extra Y atom in phosphosilicate glass with one P to eight Si, charge state 0, averaged over the lowest-energy site in each cell; r²SCAN (remark: not checked against measurements; the glass is a bond-switching model); solution energy (against bulk Y) -2.20 eV; solution energy (against a free Y atom) -6.31 eV
4H-silicon carbide, germanium–beryllium complex (GeSi–BeSi), 4H polytype, charge -2, on the Si site with 4 C at 1.89 to 1.90 Å, atom: Be with 4 C at 1.87 to 1.92 Å, part of the defect; r2SCAN ΔSCF (remark: such values missed their lab check, which had only other elements); core-level Be 1s binding-energy shift (relative to Be on Si's site at charge -2) -0.07 eV
amorphous ternary oxide containing indium and gallium in a mole ratio of 1 to 1, O atom (bonded to 2 In and 1 Ga; 3.05 Å from the defect) at interstitial H (charge +1; as a hydroxyl; nearest metals Ga at 2.3 Å, Ga at 2.5 Å, In at 2.7 Å, In at 2.8 Å and Ga at 3.3 Å); HSE06 on r2SCAN geometries (remark: such values missed their lab check; a learned potential made the glass; includes a lasting rearrangement of the glass); quadrupole coupling C_Q of ¹⁷O 5.76 MHz
clean Cu(100), surface Cu atom (bonded to H and 8 Cu, and to Si of the adsorbate; 0.1 Å above the adsorbate-free surface's top heavy atom; one of 2 alike) beside intact adsorbed SiH4, coverage 0.99 × 10¹⁴ cm⁻²; r2SCAN ΔSCF on r2SCAN+rVV10 geometries (remark: its lab check passed, but had no case like this; at best metastable, as a reacted form is lower); core-level Cu 2p3/2 binding energy (from the Fermi level, calibrated to one measured line) 933.19 eV; core-level Cu 2p3/2 binding-energy shift (relative to the substrate's own line) 0.39 eV; initial-state part of the Cu 2p3/2 shift (relative to the substrate's own line) 0.52 eV; final-state (screening) part of the Cu 2p3/2 shift (relative to the substrate's own line) -0.13 eV
clean InAs (110), reaction H2Se(g) → SeH* + H* (dissociative adsorption; SeH goes to the In atom and H to the As atom) at two bonded surface atoms (bare In and bare As), cell cross-section 1.57 nm² parallel to the surface; RPBE//r2SCAN+rVV10 (remark: not checked against measurements); adsorption energy before reaction (negative if bound) -0.26 eV; reaction energy (from the separated reactants to the product) -0.50 eV
SiH3(NMe2) adsorbed on Pt(111), with a quarter layer of O in fcc hollows (2×2), coverage 0.94 per nm², intact; r2SCAN+rVV10 (remark: not checked against measurements; at best metastable, as a reacted form is lower in r2SCAN+rVV10); adsorption energy (negative if bound) -1.22 eV
bare TiSi2 (001) substrate (C54 phase), Cl atom (bonded to Ta, and to Ti of the surface; one of 4 alike) of intact adsorbed TaCl5, coverage 0.64 × 10¹⁴ cm⁻²; r2SCAN ΔSCF on r2SCAN+rVV10 geometries (remark: not checked against measurements; the thin slab distorts; the surface is metastable, as it has a lower form; at best metastable, as a reacted form is lower); core-level Cl 2p3/2 binding-energy shift (relative to Cl bonded to Ta in gaseous TaCl5, a mean over 5 such atoms, after adding the adsorbate-free surface's work function) -3.59 eV; initial-state part of the Cl 2p3/2 shift (relative to Cl bonded to Ta in gaseous TaCl5, a mean over 5 such atoms, after adding the adsorbate-free surface's work function) -1.25 eV; final-state (screening) part of the Cl 2p3/2 shift (relative to Cl bonded to Ta in gaseous TaCl5, a mean over 5 such atoms, after adding the adsorbate-free surface's work function) -2.34 eV
[Bi(C6H4O2)(OH)(H2O)2](aq), roughly square pyramidal, singlet, ligand bound by 2 phenolic O; ligand, in any protonation state: catecholate; B3LYP-D4/C-PCM with no outer waters; O-H bond length of the most positive H 0.971 Å; zero-point energy 381.6 kJ/mol; coordination number of Bi 5
H at an interstitial site in amorphous Sn-Zn oxide (Sn:Zn = 1:2 at. ratio), EF at the CBM, referenced to ½H2; r²SCAN (remark: a learned potential made the glass; not checked against measurements); standard deviation over samples of the formation energy at the most stable site (charge +1) 0.08 eV; standard deviation over samples of the formation energy at the most stable site (charge -1, counting only the hydride at -1) 0.22 eV
amorphous ternary oxide containing indium and gallium in a mole ratio of 1 to 2, O atom (bonded to 2 In and 1 Ga; 3.62 Å from the defect) at an O vacancy (charge 0; the missing O was bonded to 3 In and 1 Ga; nearest metals In at 1.7 Å, Ga at 2.1 Å, In at 2.3 Å, In at 2.4 Å and Ga at 3.0 Å); r²SCAN (remark: not checked against measurements; a learned potential made the glass; with the core hole its sign may differ); initial-state O 1s binding-energy shift (relative to its element's mean in the defect-free film) -0.74 eV; initial-state O 1s binding-energy shift (relative to the same atom without the defect) 0.06 eV
C [Fd-3m], Cd on C's site, charge -1, spin 1/2, about C3v symmetry, nucleus: C with 4 C at 1.52 to 1.54 Å, 3.67 Å from the atom with the most spin, mean of 3 alike; HSE06; principal ¹³C hyperfine value (smallest in size) 5.29 MHz; principal ¹³C hyperfine value (middle in size) 5.44 MHz; principal ¹³C hyperfine value (largest in size) 9.24 MHz; core-polarization part of the isotropic ¹³C hyperfine coupling -0.97 MHz
amorphous In-Zn oxide (In:Zn = 1:3), O atom (bonded to 4 Zn; 3.42 Å from the defect) at an O vacancy holding one H (charge -1; as H on metal; the missing O was bonded to 1 In and 3 Zn; nearest metals In at 1.5 Å, Zn at 1.8 Å, Zn at 1.9 Å, Zn at 2.2 Å and In at 3.3 Å); r²SCAN (remark: such values missed their lab check; a learned potential made the glass; it may ionize in a larger cell; metals trap two of the electrons, and in HSE06 such forms are almost never as stable as charge +1); quadrupole coupling C_Q of ¹⁷O 2.33 MHz; field-gradient asymmetry η 0.53
transition state for the gas-phase ligand-exchange reaction SiBr4 + BCl3 → SiBr3Cl + BBrCl2, on the singlet potential energy surface; ωB97X-D3(BJ); B-Br distance (forming bond) 2.09 Å; B-Br Mayer bond order (forming bond) 0.85
HfZrO4 [Pc], Mg on Hf's site next to W on Hf's site, polar orthorhombic phase, Hf and Zr in alternate (001) planes, charge -2, spin 1, about C1 symmetry, nucleus: W with 7 O at 2.02 to 2.29 Å, part of the defect and with the most spin; HSE06 (remark: transition-metal guests' couplings missed their lab check; much of the isotropic part may be the PAW potential's error; the PAW potential made test molecules' isotropic parts too large; the orbital term is left out, and may be large; the isotropic part lacks core polarization; in a test radical the isotropic part was over 25% off the all-electron value); isotropic ¹⁸³W hyperfine coupling a -182 MHz
pentatitanium trisilicide [P63/mcm, No. 193], vacancy–carbon complex (V_Ti–C_i), one Ti removed from the 4d site; r²SCAN (remark: not checked against measurements; a lower pair with a displaced host atom isn't counted; only metastable, as the same atoms are lower as a pair); formation energy relative to that of C's most stable site (extreme Ti-rich limit, where a native defect costs no energy) 6.71 eV; formation energy relative to that of C's most stable site (extreme Si-rich limit, where a native defect costs no energy) 5.14 eV; formation energy relative to that of C's most stable site (chemical potentials midway between their two extremes) 5.92 eV
tungsten disilicide [I4/mmm, No. 139], rhodium impurity atoms dissolved, element-rich limits at μi = μi(pure element) or where a vacancy formation energy reaches zero, other compounds neglected; optB86b-vdW on r2SCAN geometries (remark: not checked against measurements; may not be converged with the cell's size; this route is in doubt); equilibrium activation energy of diffusion as an interstitial, from its most stable site (W-rich) 6.17 eV; equilibrium activation energy of diffusion as an interstitial, from its most stable site (Si-rich) 7.09 eV
InGaZnO4 [P2/m], Sn on Ga's site next to W on In's site, with its cations ordered, on the In site with 6 O neighbours at a mean 2.19 Å, net spin 1 μB at charge +3 and 2 μB at charge +2; r²SCAN (remark: the same atoms are lower as another defect; the pair isn't bound at some charges); mass-weighted displacement ΔQ between the charge states (+3/+2) 2.32 amu^½ Å; largest displacement of an atom between the charge states (+3/+2) 0.11 Å
Ga vacancy point defect near the junction of InP(001) and In0.5Ga0.5As lattice-coherent with it in the plane, depth 5.2 Å in In0.5Ga0.5As from interface 1, 4 As nearest neighbours; r²SCAN (remark: one site in one model; a broken-symmetry spin state; the same calculation in HSE06 missed its lab check); effective correlation energy U (charge -2) 0.33 eV
monoclinic hafnium oxide, selenium-for-oxygen substitution (SeO), charge +1, spin 1/2, on the O site with 3 Hf at a mean 2.08 Å, about C1 symmetry, nucleus: Hf with 6 O at 2.04 to 2.19 Å and 1 Se at 2.49 Å, 2.49 Å from the atom with the most spin; PBEsol on HSE06 geometries (remark: this charge is never the stable one; the isotropic part lacks core polarization); isotropic ¹⁷⁷Hf hyperfine coupling a -10.0 MHz; axial ¹⁷⁷Hf hyperfine coupling b (A∥ = a + 2b) -0.42 MHz
SiH2(CH3)2* → SiH(CH3)2* + H* on Co(0001); optB88-vdW//rev-vdW-DF2 (remark: the same calculation in rev-vdW-DF2 missed its lab check; it probably has a faster way to split; no saddle was found on the path; further bonds break past the saddle); energy of the proposed path's top above the adsorbed reactant 0.00 eV; energy of the proposed path's top relative to the gas-phase reactant -0.39 eV
monoclinic-phase HfO2(010) capacitor with Mo(110) electrodes and 5.6 excess O atoms per nm², interstitial O (1.5 Å outside the electrode's outer plane; nearest its centre are O at 0.0 Å, Hf at 2.0 Å and Mo at 2.0 Å) in a stack; PBEsol on r2SCAN geometries (remark: atoms' shifts narrowly missed their lab check; one small model of the interface); initial-state Hf 4f binding-energy shift caused by the defect (one atom 2.0 Å from the defect's centre) -0.30 eV; initial-state Mo 3d binding-energy shift caused by the defect (one atom 2.0 Å from the defect's centre) 0.24 eV; initial-state Mo 3d binding-energy shift caused by the defect (one atom 2.1 Å from the defect's centre) 0.34 eV; initial-state O 1s binding-energy shift caused by the defect (one atom 2.5 Å from the defect's centre, the lower in value of 2 sorts there) -0.21 eV; initial-state O 1s binding-energy shift caused by the defect (one atom 2.5 Å from the defect's centre, the higher in value of 2 sorts there) -0.14 eV; initial-state O 1s binding-energy shift caused by the defect (one atom 2.6 Å from the defect's centre) -0.19 eV
Si(100)-(2×1), with one H on each dimer atom, then modified (H replaced by Br: 1.7 per nm²), recoil ejection of SiBr from the surface, kick along the outward normal to the group SiBr as a whole, which has 3 Si-Si bonds to the surface and whose Si lies 2.08 Å below the highest atom, 1.18 nm² cell at 0 K, one trajectory after a recoil of 19.06 eV; r2SCAN molecular dynamics; angle of its flight from the normal (as the Si comes clear) 46 degrees; kinetic energy of its lateral motion (as the Si comes clear) 0.27 eV; kinetic energy of the slab (as the Si comes clear) 0.82 eV; largest displacement in the slab (as the Si comes clear) 0.79 Å
H/Ru(10-10) with 13.1 H atoms nm⁻² adsorbed on the originally clean surface, simulation cell with a 0.92 nm² cross-section parallel to the surface; r2SCAN+rVV10 (remark: from a provisional projection; r2SCAN+rVV10's magnetism here may be an artefact); mean ICOHP of the intact back bonds to Ru before the modification (surface Ru bonded to 1 H of the added atoms) -1.56 eV; mean ICOHP of the intact back bonds to Ru after the modification (surface Ru bonded to 1 H of the added atoms) -1.52 eV
Cl loss from SiCl4* to give SiCl3* and Cl* on the Si-terminated (111) facet of NiSi2 already carrying 15.6 Ni adatoms per nm², 1.15 nm² of surface per periodic cell; optB88-vdW//rev-vdW-DF2 (remark: the same calculation in rev-vdW-DF2 missed its lab check on clean surfaces' barriers; DFT didn't follow the whole path); activation barrier from the adsorbed reactant 0.28 eV; reverse activation barrier from the separately adsorbed products 1.30 eV; energy of the transition state relative to the gas-phase reactant -0.61 eV
amorphous mixed oxide of indium, gallium and zinc in the atomic proportions 5:1:3, O atom (bonded to 1 In and 2 Zn; 1.89 Å from the defect) at an O vacancy holding two H (charge +2; as one H on metal and a hydroxyl; the missing O was bonded to 2 In, 1 Ga and 1 Zn; nearest metals In at 2.2 Å, Zn at 2.2 Å, In at 2.3 Å, Ga at 2.3 Å and In at 3.4 Å); r²SCAN (remark: not checked against measurements; a learned potential made the glass; without the cell's charged background, about 0.2 eV higher per unit of positive charge; with the core hole its sign may differ); initial-state O 1s binding-energy shift (relative to its element's mean in the defect-free film) -0.30 eV; initial-state O 1s binding-energy shift (relative to the same atom without the defect) 0.13 eV
W (single atom) / free-standing pristine 1L 1T-PtSe2; rev-vdW-DF2 on r2SCAN+rVV10 geometries (remark: not checked against measurements; at its deepest site the atom has taken the place of one Pt, which it pushed off); barrier to pass through the sheet from its deepest site 0.92 eV
palladium monosilicide [Pnma, No. 62], isostructural with MnP, with b the shortest axis and c the longest; r²SCAN; Bader charge of Si (on the site beside 6 Pd and 2 Si) 0.67 e; Bader charge of Pd (on the site beside 6 Si and 4 Pd) -0.67 e
beta-silicon nitride, hydrogen–titanium complex (H_i–Ti_Si), net magnetization 0 μB (q = -1), 1 μB (q = -2); DD-r2SCAN (remark: from an extrapolated curve; such barriers missed their lab check, and real ones can be far lower); classical capture barrier from the configuration-coordinate curves (electron capture at charge -1) 0.43 eV
molybdenum [Im-3m, No. 229], pair of substitutional silicon (replacing molybdenum) and interstitial nitrogen atoms, 108-site supercell, pair separation 3.53 Å, 2 common host neighbors, N coordinated by 6 Mo; r²SCAN; shortest N-Mo distance 1.94 Å
α-quartz SiO2(0001) with 9.7 geminal silanols per nm² after 9.7 OH per nm² were exchanged for Cl, one impact of a neutral 25 eV Ar atom, θ = 0°, impact point 0.1 Å from the uppermost Si atom, impact parameter 1.31 Å to an Cl at +1.5 Å and 0.10 Å to an Si at 0 Å relative to the top, Ts = 0 K, at the instant of maximum projectile force; r²SCAN (remark: not checked against measurements; one trajectory, not a mean); potential energy (relative to the slab at rest and the projectile far away) 7.67 eV
clean Ir(111), gain peak (mostly the antisymmetric C-H stretch of CH3 bonded to Si) in the infrared difference spectrum (after less before, reacting groups only, field normal to the surface, 20 cm-1 line width) of the step SiHMe3 → SiMe3* + H*, cell covering 1.0 square nanometres; r2SCAN+rVV10 (remark: such values missed their lab check in r2SCAN+rVV10; the product may have lower forms); harmonic wavenumber 3062 cm-1
one Cl atom replacing one O atom in amorphous In-Ga-Zn oxide (In:Ga:Zn atomic ratio 1:1:4), on a host O site, original nearest neighbours Zn (1.91 Å), Zn (1.92 Å) and In (2.08 Å); DD-PBE0 (remark: a learned potential made the glass; not checked against measurements; one site in one model; one of its charges may have a lower form; includes a lasting rearrangement of the glass); transition level below conduction band (+1/-1) -0.44 eV